Calculated properties

At the HSE level, AgInSn in No. 12 (remark: doubtful: it relaxed to a cell whose proportions differ from the given one's by over 8%) shows a DOS near E_F (about ±0.2 eV) of 0.404 states/eV per atom. At the GGA-PBEsol level, TlSnSbBr6 in No. 149 (under biaxial strain of -2.4% in the (0001) plane) shows a strain energy per atom of 2.860 meV per atom and an average of the two in-plane principal stresses (tension taken as positive) of -0.492 GPa. At the r²SCAN level, ordered Mg0.5Zn0.5O in No. 12 (under biaxial strain of -3% in the (001) plane) (remark: doubtful) shows a m_h* (harmonic average over directions) of 1.110 mₑ. According to GGA-PBEsol, Fe7Pt2Pd5 in No. 123 (in the unit cell of Fe7Pt2Ni5) has a mean nearest-neighbor separation of 2.535 angstrom and a mean Pd-site bond distance (CN = 12) of 2.544 angstrom.